Within HSE06, triclinic CaZrSiGeO7 (space group P1) (remark: doubtful: it includes the strain energy of another functional's geometry) is found to have a mixing enthalpy with respect to C2 CaZrSi2O7 and C2 CaZrGe2O7 of 1.525 meV/atom.